Calculated properties

compound & space group & case & theory & remark & result \\
\hline
AlInSb$_2$ & P3m1 & - & LDA & - & calculated VBM–CBM gap 0.48 eV \\
Ti2CO2 & I-4m2 & at 6 GPa & PBEsol & doubtful & static dielectric constant 24.7 \\